| compound | symmetry | functional | formation energy from the elements [eV per atom] |
|---|---|---|---|
| Dy-Hg-Zn compound Dy4Hg5Zn2 | P2/m | r²SCAN+rVV10 | -0.48 |